formula  space group  system  experiment  functional  remark  result
tetragonal Na₂AlH₅  #123  -  -  DFT-PBEsol  -  E_f -0.15 eV per atom
cadmium dolomite (MgCdC₂O₆)  -  -3% uniaxial deformation along [112̄0]  -  DFT-r2SCAN  doubtful  hole effective mass (harmonic mean over directions) 2.547 m₀
tetragonal Ca₂ZrO₄  #139  -  -  SevenNet-l3i5 (machine-learned potential)  -  E_f -3.02 eV per atom
InGaAlN3  P3m1  -  -  PET-MAD-S 1.6 (machine-learned potential)  -  E_f -0.71 eV per atom
trigonal zinc fluorogermanate  #163  -  -  SCAN  doubtful: it includes the strain energy of another functional's geometry  E_f -2.62 eV per atom
W3SiC  Cmcm  -  -  r2SCAN-L  doubtful: it includes the strain energy of another functional's geometry  E_f 0.07 eV per atom
triclinic C₁₄H₁₂O₈S₄  #2  -  -  r2SCAN+D4  -  electron effective mass 3.21 m₀
tetragonal hafnium germanate  #119  -  -  DFT-r2SCAN  -  electron effective mass 0.50 m₀
Al2B6N5P3  P3m1  -  -  DFT-r2SCAN  -  E_f -0.62 eV per atom
Al2Ir  I41/amd  -  -  MACE-MPA-0 (machine-learned potential)  -  mean atomic volume 15.8 Å^3/atom
orthorhombic Cs₃RbIr₂Cl₂Br₁₀  #25  under 4 GPa  -  DFT-r2SCAN  -  a-axis length 7.031 angstrom; cell length b 7.048 angstrom; cell parameter along the c axis 10.11 angstrom; mass density 5.762 g cm⁻³; average nearest-neighbour interatomic distance 2.674 angstrom; d_min(Cs–first shell) 3.517 angstrom
tetragonal magnesium zirconium trioxide  #99  -  -  SevenNet-0 (machine-learned potential)  -  mean atomic volume 14.7 Å^3/atom
CuAl3As2Te2  P-4m2  -  -  DFT-HSE06  -  mean atomic volume 25.1 Å^3/atom
cubic ScHfGa₄  #216  -  -  RPA@r2SCAN  -  E_f -0.43 eV per atom
orthorhombic Pb₆S₂SeTe₃  #47  -  -  r2SCAN+rVV10  -  mean atomic volume 30.9 Å^3/atom
triclinic Pt₇Mn₄  #2  -  -  PET-OMat-S (machine-learned potential)  not the ground state  E_f -0.31 eV per atom
tetragonal K₂CuAuCl₆  #139  -  -  DFT-r2SCAN  doubtful: the result may have an error that comes from the set-up or the analysis  reflectivity R(λ = 589 nm) 17.89 %
rhombohedral barium metasilicate  #166  -  -  DFT (LDA)  -  mean atomic volume 11.4 Å^3/atom
trigonal CuLi₂IrH₆  #164  -  -  DFT-HSE06  -  mean atomic volume 9.8 Å^3/atom
monoclinic SeTe  #12  (001) in-plane biaxial strain of +2%, no out-of-plane cell relaxation  unstrained Se0.5Te0.5 (alloy, P3121): optical gap 0.75 eV (approximate, nominal composition, optical absorption)  HSE06+D3(BJ)  -  theoretical VBM–CBM gap 0.00 eV
Zr2SiGeO8  Pmma  -  -  DFT-PBEsol  -  hole effective mass (harmonic mean over directions) 1.796 m₀
hexagonal Y₂ZrCu₆  #191  -  -  MN15-L  -  DOS within ~0.2 eV of EF 0.717 states/eV per atom
monoclinic WVTe₄  #8  -  -  HSE03  -  DOS within ~0.2 eV of EF 0.342 states/eV per atom
tetragonal IrPtNiGa  #129  -  -  HISS  doubtful: it relaxed to a cell whose proportions differ from the given one's by over 8%  magnetization M 0.41 μB/atom
trigonal Au₇Pt₂  #162  -  -  DFT (LDA)  -  DOS within ~0.2 eV of EF 0.428 states/eV per atom
tetragonal Zr₄MoN₄  #87  ε_biax = +0.75% in the (001) plane  -  DFT-PBEsol  -  DOS within ~0.2 eV of EF 0.251 states/eV per atom; strain energy per atom 2.589 meV/atom; mean in-plane stress σ∥ (positive = tensile) 4.449 GPa
hexagonal TaPt₅  #189  -  -  EAM (force field)  -  mean atomic volume 15.7 Å^3/atom
rhombohedral PbSnZn₂Te₄  #160  -  -  DFT (LDA)  -  mean atomic volume 26.9 Å^3/atom
triclinic CuFeBr₂I₂  #1  ε_biax = -1% in the (001) plane  -  DFT-PBEsol  -  hole effective mass (harmonic mean over directions) 1.122 m₀; largest atomic spin magnetic moment 3.465 Bohr magnetons; strain energy per atom 0.194 meV/atom; mean in-plane stress σ∥ (positive = tensile) -0.106 GPa
cubic SrCdYTaO₆  #216  lattice parameters set to SrMgYTaO₆ values  -  DFT-HSE06  -  theoretical minimum direct band gap 3.675 eV; hole effective mass (harmonic mean over directions) 0.551 m₀
cubic Ta₇Ni  #200  -  -  DFT (LDA)  -  DOS within ~0.2 eV of EF 1.249 states/eV per atom
lead diiodide  -  two-dimensional structure, under an in-plane biaxial strain of -1%  -  DFT-r2SCAN  -  electron effective mass 0.28 m₀